compound, symmetry, case, functional, remark, result
Na2HCl, "R-3m, no. 166", +1% equibiaxial strain in (0001), DFT-PBEsol, -, lowest optical phonon at the zone centre (negative if imaginary) 127.5 cm⁻¹; mean electronic relative permittivity 2.852; long-wavelength refractive index (mean over directions) 1.689; birefringence (extraordinary less ordinary index) -0.036
BAs, "P6_3/mmc, no. 194", "+3% (0001) biaxial strain, out-of-plane dimension fixed", r2SCAN+rVV10, -, lowest optical phonon at the zone centre (negative if imaginary) 27.09 cm⁻¹
Sr2AlSbO6, Fm-3m, +2.25% uniaxial strain along [110], DFT-PBE, -, lowest optical phonon at the zone centre (negative if imaginary) -104.3 cm⁻¹; mean electronic relative permittivity 4.033; long-wavelength refractive index (mean over directions) 2.008
Pt2ZnAg, "P4/mmm, no. 123", -1% equibiaxial strain in (001), MACE-MPA-0 (machine-learned potential), -, lowest optical phonon at the zone centre (negative if imaginary) 92.42 cm⁻¹
Al2ScIn3N6, "C2, no. 5", -, PET-MAD-S 1.6 (machine-learned potential), -, lowest optical phonon at the zone centre (negative if imaginary) -175.9 cm⁻¹
Pb2SSe, -, freestanding sheet, DFT-PBE, -, lowest optical phonon at the zone centre (negative if imaginary) 26.25 cm⁻¹
ScInN2, R-3m, "+1.5% biaxial strain in the (0001) plane, other dimensions held", PET-OMat-S+D3(BJ) (machine-learned potential), -, lowest optical phonon at the zone centre (negative if imaginary) 135.2 cm⁻¹
hexagonal close-packed Os, -, +2% equibiaxial strain in (11-20), SevenNet-l3i5 (machine-learned potential), -, lowest optical phonon at the zone centre (negative if imaginary) 107.0 cm⁻¹
InScAl2O6, "P2_1/c, no. 14", +1% equibiaxial strain in (001), DFT-PBE, -, lowest optical phonon at the zone centre (negative if imaginary) -61.24 cm⁻¹
Cs2SeBr6, Fm-3m, -1% biaxial strain in the (001) plane, DFT-PBEsol, -, lowest optical phonon at the zone centre (negative if imaginary) 36.49 cm⁻¹; mean electronic relative permittivity 4.583; long-wavelength refractive index (mean over directions) 2.141; birefringence (extraordinary less ordinary index) -0.008
InBNP, P3m1, -, DFT-PBE, -, lowest optical phonon at the zone centre (negative if imaginary) 130.4 cm⁻¹
SrMgS2, R-3m, -, DFT-PBE, doubtful, lowest optical phonon at the zone centre (negative if imaginary) 151.7 cm⁻¹
TaRuRhCo, Pmmm, -3% uniaxial strain along [010], PET-OMat-S (machine-learned potential), -, lowest optical phonon at the zone centre (negative if imaginary) 127.1 cm⁻¹
NiRu, "P4/mmm, no. 123", constrained to the NiFe lattice, DFT-PBEsol, -, lowest optical phonon at the zone centre (negative if imaginary) 228.2 cm⁻¹
half-Heusler YNiBi, "F-43m, no. 216", -, PET-OMAD-S (machine-learned potential), -, lowest optical phonon at the zone centre (negative if imaginary) 148.0 cm⁻¹
Al2PAs, "R3m, no. 160", "ε_[11-20] = +0.75%, uniaxial", GFN1-xTB (tight binding), -, lowest optical phonon at the zone centre (negative if imaginary) 66.17 cm⁻¹
ZnHg4S5, "I-4m2, no. 119", -, MACE-MPA-0 (machine-learned potential), -, lowest optical phonon at the zone centre (negative if imaginary) 18.83 cm⁻¹
CdZn2Te3, I-4m2, +3% shear strain between [001] and [110], PET-MAD-S 1.6 (machine-learned potential), -, lowest optical phonon at the zone centre (negative if imaginary) 38.60 cm⁻¹
Ga3Al5N3As5, "Cm, no. 8", -, PET-OMat-S (machine-learned potential), -, lowest optical phonon at the zone centre (negative if imaginary) 56.18 cm⁻¹
In2GeSiO7, "Pm, no. 6", -, SevenNet-0 (machine-learned potential), -, lowest optical phonon at the zone centre (negative if imaginary) -36.52 cm⁻¹
AlBSb2, R3m, -, DFT-PBEsol, -, lowest optical phonon at the zone centre (negative if imaginary) 55.14 cm⁻¹
Ge3N4, P31c, -, DFT-PBE, -, lowest optical phonon at the zone centre (negative if imaginary) 112.0 cm⁻¹; mean electronic relative permittivity 5.268
Bi-I, -, at 1.5 gigapascals, DFT-PBE, -, lowest optical phonon at the zone centre (negative if imaginary) 68.69 cm⁻¹
Mg3CdZn4Te8, "Pm, no. 6", -, MACE-MPA-0 (machine-learned potential), -, lowest optical phonon at the zone centre (negative if imaginary) 27.64 cm⁻¹